Computed values

r2SCAN run on tetragonal La₂MnCu₃Ge₄ in No. 115 finished: net spin moment = 0.40 Bohr magnetons per atom
r2SCAN run on rhombohedral Cu₃InCr₈S₁₆ in No. 160 finished: net spin moment = 0.79 Bohr magnetons per atom